Calculated properties

At the r²SCAN+rVV10 level, NaTlTa2O7 (sodium thallium tantalum oxide) (No. 74) shows a magnetic moment per atom of 0.00 μB/atom. At the HSE06 level, ZnIn2TiO6 (zinc indium titanium oxide) (No. 73) shows a magnetic moment per atom of 0.00 μB/atom. According to PBEsol, NaSr2(SO4)2(OH) (No. 144) has a magnetic moment per atom of 0.00 μB/atom. At the r²SCAN+rVV10 level, Al4B6O15 (No. 146) shows a magnetic moment per atom of 0.00 μB/atom. At the r2SCAN level, the La-Ni-Ru compound LaNi4Ru (No. 189) shows a magnetic moment per atom of 0.22 μB/atom. According to r2SCAN, LaV3O9 (lanthanum vanadium oxide) (No. 20) has a magnetic moment per atom of 0.00 μB/atom. At the r2SCAN level, Sc5Ta2N5 (I4/mmm) shows a magnetic moment per atom of 0.00 μB/atom. At the r2SCAN level, ZrCu2Ge2 (zirconium copper germanide) (No. 139) shows a magnetic moment per atom of 0.00 μB/atom. According to r2SCAN, GeSi2 (No. 141) has a magnetic moment per atom of 0.00 μB/atom. According to r2SCAN, the Na-Pt-Cu-Sn compound Na2PtCuSn2 (No. 14) has a magnetic moment per atom of 0.00 μB/atom. According to r2SCAN, Ba8Sr7Hg(O2)16 (No. 1) has a magnetic moment per atom of 0.00 μB/atom. According to HSE06, Sr3PtHf2O9 (P21/c) has a magnetic moment per atom of 0.00 μB/atom. According to r²SCAN+rVV10, CsGa3F8 (cesium gallium fluoride) (No. 129) has a magnetic moment per atom of 0.00 μB/atom. According to r²SCAN+U, LiFeVO4 (lithium iron vanadium oxide) (No. 74) has a magnetic moment per atom of 0.00 μB/atom. According to r2SCAN, ScRhGe (scandium rhodium germanide) (No. 62) has a magnetic moment per atom of 0.00 μB/atom. At the r²SCAN+rVV10 level, KSc12Mg12B42 (potassium scandium magnesium boride) (No. 189) shows a magnetic moment per atom of 0.00 μB/atom. According to r²SCAN+rVV10, Ba3GeO (No. 137) has a magnetic moment per atom of 0.00 μB/atom. At the HSEsol level, AgCd15Ge15BiAs32 (P-4) shows a magnetic moment per atom of 0.00 μB/atom. At the r2SCAN level, Tl2TiF6 (P63mc) shows a magnetic moment per atom of 0.00 μB/atom. According to r2SCAN, beta-Mn-type Mo3Al2C has a magnetic moment per atom of 0.00 μB/atom. According to r²SCAN+rVV10, TlPb7Te8 (Fm-3m) has a magnetic moment per atom of 0.00 μB/atom. At the r2SCAN level, the Tb-Sc-Mg compound Tb6ScMg22 (No. 225) (remark: 4f moments left out) shows a magnetic moment per atom of 0.00 μB/atom. According to HSE06+D3, Al2GeSe4 (No. 166) has a magnetic moment per atom of 0.00 μB/atom. At the r2SCAN level, the Zr-Ir-Al compound Zr2IrAl3 (No. 166) shows a magnetic moment per atom of 0.00 μB/atom. According to r2SCAN, Ti47RuBeGe47 (titanium ruthenium beryllium germanide) (No. 6) has a magnetic moment per atom of 0.00 μB/atom. According to r2SCAN, ErBO3 (C2/c) (remark: 4f moments left out) has a magnetic moment per atom of 0.00 μB/atom. According to r2SCAN, NiPd3Ge3As (Pm) has a magnetic moment per atom of 0.00 μB/atom. According to r2SCAN, Sr3Cu2Ge3 (strontium copper germanide) (No. 63) has a magnetic moment per atom of 0.00 μB/atom. According to r2SCAN, CuZnAl2GeAs3Se2 (C222) has a magnetic moment per atom of 0.00 μB/atom. According to r²SCAN+U, Ba16Cu7ThHfTe7O48 (No. 38) (remark: the magnetic order is undecided) has a magnetic moment per atom of 0.04 μB/atom. According to r2SCAN, Ba2Sr2HfZr3O12 (No. 4) has a magnetic moment per atom of 0.00 μB/atom. At the r2SCAN level, the Nb-Co-Al compound NbCoAl (No. 62) shows a magnetic moment per atom of 0.66 μB/atom.